Calculated properties

At the r2SCAN meta-GGA level, VAg2 (P6/mmm) (remark: not the ground state; doubtful) shows a density of states within about 0.2 eV of the Fermi energy of 0.588 states/eV per atom, an average electron speed at the Fermi level of 2.843 10⁵ m/s, a direction-averaged Drude plasma frequency of 3.179 eV, a basal-plane Drude plasma energy ħω_p of 1.866 eV, an unscreened plasma frequency along c of 4.832 eV and a direction-averaged ρλ of 20.13 10⁻¹⁶ Ω m².
According to DFT (PBEsol), FeCo2Sb (I4/mmm) ((001) biaxial strain, ε = -1%) has a volume per atom of 12.5 Å³/atom.
According to BLYP, Hg6S2Te3Se (Cm) has a calculated E_g of 0.00 eV.
According to DFT (PBEsol), CuAl2AsTe2 (I-4m2) has a bulk modulus B_0 of 62 GPa.
At the GLLB-SC level, AlBP2 (Pmn21) (+0.75% uniaxial deformation along [100]) shows a calculated E_g of 1.19 eV.
At the PBEsol+D3(BJ) level, SrAuSb (P-6m2) (+1.6% uniaxial strain along [11-20], other dimensions held) shows a calculated E_g of 0.00 eV.
At the HISS level, AuAlSnS4 (I-4) shows a conduction-band effective mass of 0.25 mₑ.
According to DFT (PBEsol), LaTi5Al4 (P4/mmm) has a density of states within about 0.2 eV of the Fermi energy of 1.207 states/eV per atom.
According to DFT (PBEsol), Th4N4BrCl3 (I4mm) has a lowest q = 0 optical phonon frequency ν_opt (minus sign if imaginary) of 85.75 cm^-1, an orientationally averaged electronic relative permittivity ε_r,∞ of 6.264, a direction-averaged n(0) of 2.503 and an optical birefringence (extraordinary minus ordinary) of -0.174.
At the DFT (PBEsol) level, NaRuO3 (P21/m) shows a bulk modulus B_0 of 72 GPa.
At the r2SCAN meta-GGA level, Sc3Au2Sn3 (P-62m) (cell parameters taken from Sc3Ir2Sn3) shows an average nearest-neighbor distance of 2.856 Å and an average of the 11 shortest interatomic distances from the Au site of 2.926 Å.
According to r2SCAN meta-GGA, Mn6N (P-31m) ((0001) biaxial strain, ε_∥ = +1.6%, ε_⊥ = 0) (remark: without LO-TO splitting) has a highest Γ-point phonon frequency of 640 cm^-1.
At the r2SCAN+D3(BJ)-ATM level, cadmium(II) selenide (CdSe) (P42/mnm) (remark: doubtful) shows an ε(0) of 9.2. Experimentally, CdSe (P63mc) has a static permittivity of 10.2 (300 K, for longitudinal acoustic mode).
At the r2SCAN meta-GGA level, Ta2V2C3 (R3m) shows a density of states within about 0.2 eV of the Fermi energy of 0.427 states/eV per atom.
At the HSEsol level, YAuGa (P63/mmc) shows a bulk modulus B_0 of 101 GPa.
According to DFT (PBEsol), WAu5 (P2/m) has a density of states within about 0.4 eV of the Fermi energy of 0.829 states/eV per atom.